cubic (zinc blende) Al0.67Sc0.33N with 2.08% cation substitution by Mg and 2.08% anion substitution by O (no applied stress, one SQS realization with cell contents Al31Sc16MgN47O) was studied in LDA (remark: not checked against measurements), where its a lattice parameter equals 4.500 Å.